{"formula": "amorphous InGaZnO4 of low density (4.75 g/cm³)", "case": "O atom (bonded to 1 In, 1 Ga and 1 Zn; 3.81 Å from the defect) at an O vacancy (charge 0; the missing O was bonded to 3 In; nearest metals In at 1.9 Å, In at 2.0 Å, In at 3.0 Å, Zn at 3.3 Å and In at 3.6 Å)", "xc": "LAK on r2SCAN geometries", "remark": "such values missed their lab check; a learned potential made the glass", "quadrupole coupling C_Q of ¹⁷O [MHz]": 4.51}